Calculated properties

Within DFT-r2SCAN, the Ba3Pd2Ag2(001) surface (Immm, no. 71) is found to have a surface energy of 0.4 J/m². The (111) surface of BaBeS2 (C2/c) was studied in r2SCAN+rVV10, where its surface energy equals 0.5 J/m². the NaBaPt(10-10) surface (P63/mmc, no. 194) (another cut) was studied in DFT-PBE (remark: perhaps lowered by a distortion), where its surface energy equals 0.5 J/m². The (112) surface of LiScF4 (I41/a) was studied in DFT-r2SCAN, where its surface energy equals 0.5 J/m². the AcInGe(101) surface (Imma, no. 74) was studied in DFT-r2SCAN, where its surface energy equals 0.7 J/m². Within DFT-PBE, the CeIr3(221) surface (Pm-3m, no. 221) is found to have a surface energy of 1.7 J/m². Within r2SCAN+rVV10, the LiBeP(001) surface (P4/nmm, no. 129) is found to have a surface energy of 0.6 J/m². Within DFT-PBE, the NaCl-type cerium monoxide(100) surface is found to have a surface energy of 1.1 J/m². Within r2SCAN+rVV10, the CaBe2P2(0001) surface (P-3m1, no. 164) is found to have a surface energy of 0.8 J/m². Within DFT-r2SCAN, the ScBe3AlC3(001) surface (P21/m, no. 11) is found to have a surface energy of 1.6 J/m². the Ba2Rh(0001) surface (P-3m1, no. 164) was studied in DFT-PBE, where its surface energy equals 0.1 J/m². Within DFT-PBE, the BaYGa4(10-13) surface (P6/mmm, no. 191) is found to have a surface energy of 0.8 J/m². the TaReO6(101) surface (Cm, no. 8) was studied in r2SCAN+rVV10 (remark: perhaps lowered by a distortion), where its surface energy equals 1.0 J/m². the BaCaRuSi(001) surface (P4/nmm, no. 129) was studied in r2SCAN+rVV10, where its surface energy equals 0.4 J/m². Within r2SCAN+rVV10, the (110) surface of CsTlF2 (P21/m) is found to have a surface energy of 0.2 J/m². Within DFT-r2SCAN, the (0001) surface of Mg2CuAs2 (P3m1) is found to have a surface energy of 0.7 J/m².